Calculated properties

cadmium difluoride, ultrathin sheet, +3.2% uniaxial strain along a shortest lattice vector by PBE+D3 → mean electron mass 0.55 m_e